Calculated properties

α-quartz SiO₂(10-10) covered with vicinal silanols at a density of 7.6 nm⁻², band of the Si-O stretch of OH bonded to Si (the lower in wavenumber of 2 such; 5 modes per cell), 1.3 nm² cell
functional: PBEsol
remark: not checked against measurements; rough, from few k-points
infrared intensity per cell, sum of the two in-plane polarizations: 1700 km/mol

ZB GaAs, Pd substituting for Ga, net spin 3 μB at charge 0 and 2 μB at charge -1
functional: r²SCAN
remark: the spin is unsure; from an extrapolated curve; such barriers missed their lab check, and real ones can be far lower
classical e⁻ capture barrier (CCD curve crossing, q_initial = 0): 0.32 eV
hole capture barrier E_b (classical, CCD, initial charge state q = -1): 0.23 eV

amorphous indium gallium zinc oxide with an atomic ratio of In:Ga:Zn = 2:1:1, In atom (neighbours O at 2.05, 2.12, 2.12 and 2.14 Å; nearest metal Ga at 2.97 Å; 1.92 Å from the defect) at an O vacancy with one H 3.2 Å away (charge 0; as H on metal; the missing O was bonded to 2 Ga and 1 Zn; the metals nearest to the vacant site are Ga at 1.8 Å, In at 1.9 Å, Zn at 1.9 Å, Ga at 3.2 Å and Ga at 3.3 Å)
functional: HSE06 on r²SCAN geometries
remark: a learned potential made the glass; this form is never the stable one in HSE06
N_s↑ − N_s↓ in the atom's PAW sphere: 0.030 electrons
p-orbital spin population in the atom's PAW sphere: 0.037 electrons
d component of the site-projected spin magnetisation (PAW sphere): 0.016 electrons

single indium atom adsorbed on a suspended GaS monolayer
functional: r²SCAN+rVV10
remark: not checked against measurements
formation energy in the neutral charge state (μ_In from bulk In): 1.83 eV

Cl diffusion along the coincidence interface of Cu(111) with β-Si3N4(0001), matched at 9:1 surface cells, rotated by 0°, Si3N4 strained by -0.3% and -0.3%
functional: PBEsol
remark: the same calculation in r2SCAN missed its lab check; an idealized interface; may depend on the cell's width
E_m^[-101] (Cl interstitial/interstitialcy): 1.40 eV
E_m^[1-21] (Cl interstitial/interstitialcy): 1.40 eV

tetragonal Al3 Zr1 [#139], self-supporting film (orientation (110), thickness 0.71 nm), D023 structure, 5 atomic layers, both faces Al-terminated
functional: PBEsol on rescaled r²SCAN geometries
remark: not checked against measurements
E − E_bulk per atom (0 K, μ of excess atoms set to that of metallic Al): 0.432 eV/atom
surface energy per nominal area at 0 K (excess atoms referenced to Al metal): 1.43 J/m2

amorphous indium gallium zinc oxide with an atomic ratio of In:Ga:Zn = 3:2:1, O atom (bonded to 3 In and 1 Zn; 3.35 Å from the defect) at an O vacancy (charge +2; the missing O was bonded to 1 Ga and 3 Zn; nearest metals Zn at 2.4 Å, Zn at 2.5 Å, Zn at 2.6 Å, Ga at 2.7 Å and In at 3.1 Å)
functional: LAK on r²SCAN geometries
remark: such values missed their lab check; a learned potential made the glass
¹⁷O C_Q: 2.04 MHz

A-La₂O₃, F substituting for O adjacent to an O-site vacancy, charge -3, spin 1, on the O site with 6 La at a mean 2.73 Å and the O site with 4 La at a mean 2.39 Å, about C1 symmetry, nucleus: La with 5 O at 2.36 to 3.12 Å and 1 F at 2.94 Å, 3.84 Å from the atom with the most spin
functional: PBEsol on HSE06 geometries
remark: hardly checked against measurements for such a metal; the ground state is unsure; the orbital term is left out, and may be large; the isotropic part lacks core polarization
isotropic part of the ¹³⁹La hyperfine tensor: 35.7 MHz
anisotropic ¹³⁹La hyperfine coupling constant b (A∥ = a + 2b): 6.08 MHz

ZnTe [F-43m], O on Te's site, neutral, O relaxed off the site, 1e20 defects/cm³
functional: PBEsol (partly with r²SCAN force constants) + T-matrix and Boltzmann transport
remark: the same calculation in r2SCAN missed its lab check
lattice thermal conductivity (LTC) at T = 200 K: 9.67 W/m·K
lattice thermal conductivity (LTC) at T = 400 K: 6.06 W/m·K
lattice thermal conductivity (LTC) at T = 600 K: 4.40 W/m·K

amorphous In₂O₃ (a-In₂O₃), O atom (bonded to 4 In; 2.83 Å from the defect) at interstitial H (charge +1; as a hydroxyl; nearest metals In at 2.6 Å, In at 2.7 Å, In at 2.8 Å, In at 2.9 Å and In at 2.9 Å)
functional: r²SCAN
remark: such values missed their lab check; a learned potential made the glass
¹⁷O C_Q: -1.07 MHz
asymmetry parameter η of the electric field gradient tensor: 0.53

cubic N1 Zr1 [#225], S at a vacancy trap on the Zr sublattice, S next to 1 N, including the vacancy's formation, S taken from S2 gas, removed Zr referred to the pure element
functional: r²SCAN
remark: not checked against measurements
E_sol (no ZPE): 5.16 eV
dissolution energy including zero-point vibrational energy: 5.19 eV

acetic-acid cleavage of the Si–N bond in SiF₃–N(SiH₃)₂ (Si3N4 cluster model) in aqueous solution, 3 further explicit waters, etchant at 1 mol/L, an alternative to the lowest path found, associative path
functional: ωB97M-V/SMD//B3LYP-D4
remark: this method missed its lab check; rough, as a constrained structure stands in for a saddle; ωB97M-V's Si-N barriers are far below those from measured etch rates
overall free-energy barrier ΔG‡ (25 °C, largest climb from the reactants or any earlier minimum): 47.1 kJ mol⁻¹

atomic N adlayer on the Si-terminated NbSi₂(10-12) surface, 9.8 N atoms/nm²
functional: r²SCAN+rVV10 on rescaled rev-vdW-DF2 geometries
remark: the same calculation in rev-vdW-DF2 missed its lab check on pure metals; the layer reconstructs the surface, and other reconstructions may be lower
reaction energy per N atom for NH₃(g) → N* + 3/2 H₂(g), negative if exothermic: 0.06 eV

amorphous Ga-Zn mixed oxide with a molar Ga-to-Zn ratio of 2:1, O atom (of a hydroxyl; neighbours Ga at 1.93 Å (which has 5 O), Zn at 2.18 Å (5 O), Zn at 2.24 Å (5 O); H at 0.971 Å; 0.97 Å from the defect) at interstitial H (charge +1; as a hydroxyl; nearest metals Ga at 2.3 Å, Zn at 2.6 Å, Zn at 2.6 Å, Ga at 3.0 Å and Zn at 3.3 Å), 1 eV broadening, energy scale calibrated to ZnO's measured peak
functional: LAK with a full core hole on r²SCAN geometries
remark: not checked against measurements; a learned potential made the glass
X-ray absorption cross-section σ at O K-edge peak 1 of 3: 1.97 Mb
cross section at the 2nd of 3 maxima in the O K-edge NEXAFS: 0.64 Mb
maximum cross-section of the 3rd of 3 peaks in the O K-edge absorption spectrum: 0.57 Mb

scission of surface-bound CH₂NN into surface-bound CH₂ and N₂ on Pt(111)
functional: r²SCAN+rVV10//rev-vdW-DF2
remark: not checked against measurements
surface reaction energy ΔE, each adsorbate in its own cell: -1.00 eV

gaseous dibromosilane (SiH2Br2), Si atom (bonded to 2 H and 2 Br), isolated molecule
functional: all-electron r²SCAN ΔSCF on r²SCAN+rVV10 geometries
ΔBE(Si 2p3/2) vs. gas-phase SiH₄ (reference Si bonded to 4 H): 1.32 eV

hydroxylated MgO(111) (13.1 bridging OH/nm²) after OH → F exchange at 13.1 sites per nm², 0.92 nm² cell
functional: RPBE//r²SCAN+rVV10
vacuum level shift relative to the unmodified surface, referenced to the electrostatic potential deep in the slab: 4.06 eV

Ge(001)-(2×1) with all other surface sites capped by H, reaction C3H7* → H* + C3H6(g) (β-hydride elimination; the group's β H atom goes to the Ge atom that bore the alkyl) at the two atoms of one dimer (Ge-C3H7 and Ge-H), 2.56 nm² cell
functional: HSE06-D3(BJ)//r²SCAN+rVV10
remark: not checked against measurements
ΔE to the non-interacting products (reaction energy): 1.60 eV
ΔE(ads. products), pre-desorption reaction energy: 1.29 eV
desorption energy of the gaseous product: 0.31 eV

formation of 2 NH₂* from N₂H₄* on Mo(321) at a precoverage of 2.7 CH₂CHCH₂ nm⁻², 1.11 nm² cell
functional: harmonic transition-state theory on optB88-vdW//rev-vdW-DF2
remark: the same calculation in rev-vdW-DF2 missed its lab check on clean surfaces' barriers
log10 of the reverse reaction rate per site in s⁻¹ at unit coverages and 300 °C: -16.6

reaction Ru(Me-amd)2(CO)2* → Ru(Me-amd)(CO)2* + Me-amd* on Al-terminated RuAl(100) precovered with 1.9 Me-amd per nm², 1.61 nm² cell, Me-amd: N,N'-dimethylacetamidinate
functional: rev-vdW-DF2
remark: DFT didn't follow the whole path
Ru-N bond length in the transition state (breaking bond): 2.11 Å
magnitude of the imaginary frequency at the transition state in the rigid-slab approximation: 77 cm-1
transition-state net Bader charge of the adsorbate: -2.25 e
ΔE_ZPE‡ for the forward reaction: -0.02 eV

zincblende InP, O substituting for P adjacent to Si substituting for In, charge 0
functional: r²SCAN
remark: such values missed their lab check, which had only other elements; one k-point can split like atoms by about 0.3 eV
In 3d initial-state CLS (binding-energy scale, perfect-crystal reference) of one atom at a distance of 4.3 Å from the defect centre: 0.15 eV
P 2p initial-state CLS (binding-energy scale, perfect-crystal reference) of one atom at a distance of 4.8 Å from the defect centre: 0.11 eV
average change in phosphorus 2p binding energy from its perfect-crystal value for 2 atoms 5.3 Å from the defect center (initial-state approximation): -0.23 eV
In 3d initial-state CLS (binding-energy scale, perfect-crystal reference) of one atom at a distance of 5.3 Å from the defect centre: 0.24 eV
In 3d initial-state CLS (binding-energy scale, perfect-crystal reference) of one atom at a distance of 6.2 Å from the defect centre: -0.21 eV

cubic Al3 Sc1 [#221], randomly distributed substitutional Mo on Sc sites, 2.9 per 100 lattice sites, or 12% of the Sc sites
functional: r²SCAN on PBEsol geometries
g(E_F), electronic density of states per atom at the Fermi level: 0.32 states/(eV atom)

fcc Rh Σ3(112)[1-10] symmetrical tilt grain boundary with Cr solute, substituting for Rh 0.5 Å from the boundary plane, one solute atom per 0.71 nm²
functional: r²SCAN
remark: this method missed its lab check
E_seg vs. substitutional solute in bulk Rh (E_seg < 0: segregation favored): 0.13 eV

amorphous InGaZnO₄ with 6.9 OH groups/nm², surface O atom (bonded to Zn and Ga, and to Zr of the adsorbate; 0.5 Å below the adsorbate-free surface's top heavy atom) beside the adsorbed product of the step O-Zr(C5H5)(NMe2)2* + H2O → O-Zr(C5H5)(NMe2)(OH)* + HNMe2 (earlier: ZrCp(NMe2)3 binds at O-H and loses NMe2 as HNMe2), coverage 0.86 per nm²
functional: PBEsol ΔSCF on r²SCAN+rVV10 geometries
remark: its lab check passed, but had no case like this; one small patch, and a learned potential made the glass; the surface is metastable, as it has a lower form; the product may have lower forms
O 1s binding energy (referenced to the vacuum level of the adsorbate-free surface, calibrated to one measured line): 534.71 eV
O 1s core-level shift with respect to the substrate line: 0.07 eV